Computed values

BiTe in P4/mmm / RPA@r²SCAN / energy relative to the rock-salt phase: -10.12 meV per atom